Simulation summary

Compound & Symmetry & System & Theory & Remark & Result \\
\hline
4H-SiC & - & complex formed by aluminum substituting for silicon and a carbon monovacancy, 4H polytype, charge -2, Cs symmetry, local vibrational mode: the 2nd highest of 3, mostly of atoms other than the defect's Al, in a phonon gap & PBEsol at r2SCAN's lattice & its lab check passed, but had no case like this & harmonic wavenumber ν̃ 666 cm^-1 \\
amorphous In-Zn-O with In:Zn = 1:3 & - & O atom (neighbours Zn at 2.01 Å (which has 4 O), Zn at 2.05 Å (4 O), Zn at 2.06 Å (4 O), In at 2.18 Å (5 O)), quenched structure 5, no defects & LAK ΔSCF on r2SCAN geometries & not checked against measurements; a learned potential made the glass & O 1s binding energy relative to the average for oxygen in the defect-free film 0.13 eV \\
β-Si3N4(0001) with 6.0 NH2 and 6.0 NH per nm² & - & band of the symmetric N-H stretch of weakly hydrogen-bonded NH2 bonded to Si (2 modes per cell) at the reacting site after the step N-H* + SiPh(OMe)3 → N-SiPh(OMe)2* + MeOH, 1.5 nm² cell & GGA-PBEsol & not checked against measurements; the product may have lower forms & I$_{IR}$ per cell (E ⊥ surface) 11 km/mol \\
HfC & Fm$\bar{3}$m & dissolved Ag, chemical-potential range limited by precipitation of the pure elements or by vacancies forming spontaneously, without other compounds as competing phases & r²SCAN & this method missed its lab check & equilibrium activation energy for diffusion by the C vacancy mechanism, relative to its most stable site (Hf-rich limit) 3.77 eV; activation energy for C-vacancy-mediated diffusion at equilibrium under C-rich conditions, referenced to the most stable site 5.21 eV \\